Calculated properties

ωB97M-V/SMD//B3LYP-D4 predicts that the first transition state (TS1) for OH⁻ attack on Si(OH)F₂-OSiH₃ (a cluster representing SiO₂) leading to Si–O bond rupture in water (1 further explicit water, etchant at 1 mol/L, associative path; at this point: Si-O forms and 2 H transfers) has a Wiberg bond index of the Si–O bond to the leaving group of 0.68, a partial charge on the central Si from IAO population analysis of 1.96 e, an IAO charge on the leaving O of -1.03 e and a WBI of the forming Si–O bond of 0.27.

rev-vdW-DF2 predicts that a van der Waals heterostructure of monolayer GaS on polar monolayer Ga₂Te₃ (α-In₂Se₃ structure) (2×2 GaS on the octahedral side of a √3×√3 polar layer strained to match, 30° twist, P away from GaS) (remark: not checked against measurements; sensitive to the choice of valence shells) has an interlayer BE of 13.33 meV/Å² and an interlayer spacing d (between the facing atomic planes) of 3.510 Å.

r2SCAN predicts that vacancy-assisted Be migration in platinum dialuminide (PtAl₂) (Fm3̄m) (Al-site substitutional–vacancy pair, vacancy also on the Al site) has a net atomic charge of Be from Bader analysis, lowest-energy state of 1.50 e, a magnetic moment of Be in the lowest-energy state of 0 Bohr magnetons, a relaxation volume Ω_rel of the lowest-energy state of -11.0 Å3, a shortest Be-Pt distance in the lowest-energy state of 2.48 Å and a shortest Be-Al distance in the lowest-energy state of 2.89 Å.

r²SCAN ΔSCF on r²SCAN+rVV10 geometries gives a Si atom (in Cl5Si2; bonded to 3 Cl and Si, and to O of the surface) of the adsorbed product of the step O-H* + Si2Cl6 → O-Si(SiCl3)Cl2* + HCl (SiCl3 = trichlorosilyl) on hydroxylated (0001) surface of hexagonal La₂O₃ with 10.0 OH groups per nm² (adsorbate coverage of 0.83 per nm²) (remark: its lab check passed, but had no case like this; one of several forms of this termination; the surface is metastable, as it has a lower form; the product may have lower forms; a little less sure, as it converged slowly) a binding energy Eb of the silicon 2p3/2 level with respect to the vacuum level of the surface without adsorbates (calibrated to one measured line) of 106.10 eV.

r²SCAN+rVV10 with HSE06 band edges predicts that a Ru interstitial in antimonselite (antimony triselenide) (remark: a lower state may be missing; a further charge may be stable) has a q_max (stable charge states) of 3 e and a minimum stable charge state of -2 e.

r2SCAN predicts that an O atom (bonded to 1 Ga and 3 Zn; 3.20 Å from the defect) at interstitial H (charge +1; as a hydroxyl; nearest metals Ga at 2.5 Å, Zn at 2.6 Å, Zn at 2.7 Å, Ga at 2.8 Å and Zn at 3.0 Å) in amorphous Ga-Zn-O with Ga:Zn = 1:2 (remark: not checked against measurements; a learned potential made the glass; includes a lasting rearrangement of the glass; without the cell's charged background, about 0.2 eV higher per unit of positive charge; with the core hole its sign may differ) has an O 1s binding energy shift in the initial-state approximation, relative to the O mean in the pristine film of -0.69 eV and an initial-state oxygen 1s core-electron binding energy minus that of the same atom without the defect of 0.00 eV.

r²SCAN + Kubo-Greenwood on PBEsol geometries gives randomly placed Nb atoms on Rh sites in Rh (Fm-3m) (5.8 per 100 lattice sites, atoms at rest, averaged over directions) a residual electrical resistivity of 15.1 uOhm cm and a specific residual resistivity of the defects ρ0/c of 2.6 μΩ cm per % of sites.

harmonic transition-state theory on RPBE//rev-vdW-DF2 gives the reaction Ru(Me-amd)2(CO)2* → Ru(Me-amd)2(CO)* + CO* on Al-terminated RuAl(100) precovered with 1.9 Me-amd per nm² (1.61 nm² cell, Me-amd: N,N'-dimethylacetamidinate) (remark: any barrier to entering the layer is left out; DFT didn't follow the whole path; may be too fast, as any rise to the separated fragments isn't counted) a decadic logarithm of the reactive sticking coefficient at 300 °C in the absence of blocking by the layer of -32.6.

DD-PBE0 on HSE06 geometries predicts that an Au-on-Si substitution in zinc-blende silicon carbide (3C polytype, charge -2, spin 1/2, about Cs symmetry, nucleus: C with 4 Si at 1.87 to 1.90 Å, 6.38 Å from the atom with the most spin, mean of 2 alike) has an isotropic ¹³C hyperfine coupling constant of 14.7 MHz, a ¹³C anisotropic hyperfine parameter b (A∥ = a + 2b) of 1.94 MHz and a net spin within the atom's Voronoi cell of 0.019 electrons.

r²SCAN+rVV10 gives a slab model of the orthorhombic Pca21 ZrO₂ (010) surface (free-standing, 6 cation layers) (polarization along c, H₂O adsorbed on both sides, 4 per side per 27 Å² surface cell) (remark: not checked against measurements) a cation Bader charge averaged over cation layer 1 on both sides (layer 1 = outermost) of 2.69 e, a cation Bader charge averaged over cation layer 2 on both sides (layer 1 = outermost) of 2.68 e and a cation Bader charge averaged over cation layer 3 on both sides (layer 1 = outermost) of 2.68 e.

BEEF-vdW on rev-vdW-DF2 geometries gives an ordered monolayer of C6H6O (R-OH → RO* + ½ H2, R = phenyl) on bare (0001)-oriented ruthenium surface (remark: this kind of calculation missed its lab check; at one density or more, a ring has leant over, and binds through its carbons) a packing density with the lowest energy per molecule among 3.17, 3.97 and 4.54 of 3.97 molecules/nm².

HISS predicts that a P antisite on the In site in cubic indium phosphide (F4̄3m) (total magnetic moment 1 μB for q = +1 and 0 μB for q = 0, metastable configuration at q = 0) (remark: such barriers missed their lab check, and real ones can be far lower) has an activation barrier for capture of an electron at charge +1, Marcus model of 0.03 eV, a classical hole capture barrier at charge 0 from the configuration coordinate diagram of 1.67 eV and a nonradiative hole capture barrier in the Marcus approximation, charge state 0 before capture of 1.16 eV.

LAK on r²SCAN geometries predicts that the metal atom (of those within 4 Å) whose 1s level changes most at an O vacancy (charge +2) in amorphous In-Ga-Zn-O (In:Ga:Zn = 2:1:2) (remark: such values missed their lab check; a learned potential made the glass; some sites include a lasting rearrangement of the glass) has a ⁷¹Ga QCC magnitude (C_Q), avg. of 4 sites where the metal is Ga of 22.7 MHz, a ⁷¹Ga nuclear quadrupole coupling constant C_Q (smallest absolute value, 4 sites with Ga in that position) of 18.0 MHz, a maximum absolute ⁷¹Ga quadrupolar coupling constant C_Q among 4 sites where that atom is Ga of 35.0 MHz and a std. dev. (1σ) of abs(C_Q) for ⁷¹Ga over 4 sites where the atom is Ga of 8.2 MHz.

optB86b-vdW on r²SCAN geometries predicts that V in solid solution in rhodium silicide (RhSi) (Pnma) (chemical-potential range limited by precipitation of the pure elements or by vacancies forming spontaneously, without other compounds as competing phases) (remark: not checked against measurements) has an equilibrium interstitial diffusion activation energy Q in the Rh-rich limit, measured from its lowest-energy site of 3.31 eV and an equilibrium interstitial diffusion activation energy Q in the Si-rich limit, measured from its lowest-energy site of 3.91 eV.

rev-vdW-DF2 predicts that COOH adsorbed on the Ir(111) surface with 3.1 preadsorbed acetylacetonate ligands per nm² (1.61 nm² cell, acac: acetylacetonate) (remark: an adsorbed state may be short-lived; the layer has a lower arrangement that the search missed; the search may have missed a lower arrangement of the layer) has a shortest O-Ir distance (adsorbate O, surface Ir) of 2.21 Å, a shortest C-Ir distance (adsorbate C, surface Ir) of 1.97 Å, a longest intra-adsorbate O-C bond length of 1.36 Å and an adsorbate O–H bond length of 0.98 Å.

RPBE molecular dynamics gives one impact of a neutral 25 eV Ne atom on monolayer of MoS2 (incident along the normal, on a line that passes 1.44 Å from S at the top and 1.89 Å from S at the top, slab at 0 K) (remark: not checked against measurements; one trajectory, not a mean) a kinetic energy of the transmitted Ne of 3.80 eV and a share of its energy that the transmitted Ne keeps of 15.2 %.